Computed values

When RbCoNp2S4 [Cmcm] is calculated with r2SCAN, the saturation magnetization is 0.36 T and the spin polarization at the Fermi level is 100 %.
When Mg4Ag5In [P4/mmm] is calculated with r2SCAN, the lightness in the CIE L*a*b* color space is 90, the a* coordinate in CIELAB color space is -1, the CIELAB b* is -2 and the CIELAB chroma C* is 2.
We ran r2SCAN+rVV10 on Rb3NaCu2Cl8 [C2/m] and found that its electron DOS effective mass is 6.3 m_0, its conduction band effective density of states Nc at 300 K is 4e+20 cm^-3, its ΔE to next CB (same spin) is 0.01 eV, its hole effective mass is 2.4 m_0, its density of states effective mass of holes is 5.5 m_0 and its Nv at 300 K is 3.3e+20 cm^-3.
We ran r2SCAN on NaEuAsS4 [Ama2] and found that its bulk modulus B is 32 GPa.
We ran r2SCAN with spin–orbit coupling on C9H21P [P-1] and found that its spin splitting of the valence band is 0.00 meV, its k-linear spin-splitting coefficient of the valence band is 0.00 eV Å, its conduction-electron spin splitting is 0.00 meV and its spin-splitting parameter α of the conduction band is 0.00 eV Å.
We ran r2SCAN on La8Sn2Si [C2/m] and found that its total spin magnetic moment with spin-orbit coupling is 1.04 μB per formula unit.
We ran r2SCAN on Sc3CoAg [Fmmm] and found that its avg. Bader vol. (Sc) is 13.1 Å³, its avg. Bader vol. (Co) is 27.2 Å³ and its avg. Bader vol. (Ag) is 30.5 Å³.
We ran r2SCAN+rVV10 on Y3BiSb2 [Immm] and found that its magnitude of e²qQ/h at the Sb site is 7.80 MHz and its maximum antimony nuclear quadrupole resonance (NQR) frequency is 2.28 MHz.